Simulation summary

Within r2SCAN, a N dopant on a S site (next to 3 Ti) in SnTiS4 (P-3m1) (under -0.8% of biaxial strain in the (0001) plane, 1 in 16) is found to have a net μ_spin per cell of 0.999 μB and a highest spin magnetic moment among all atomic sites of 0.293 μB.
GaInS3 (R32) was studied in PBE, where its length of lattice vector a equals 6.448 Å and its cell parameter along the c axis equals 17.29 Å.
The (111) facet of L12 Ni3Fe (Pm-3m) (4.0 Å film) was studied in PBEsol, where its D(E) averaged from about 0.2 eV below to about 0.2 eV above E_F equals 1.126 states/eV per atom and its highest spin magnetic moment among all atomic sites equals 2.844 μB.
Neutral antisite Si on the C sublattice in SiC (silicon carbide) (P63/mmc) (36-atom cell) was studied in PBEsol, where its average outward breathing displacement of the defect's nearest neighbours equals 0.176 Å and its largest atomic shift in the host crystal equals 0.185 Å.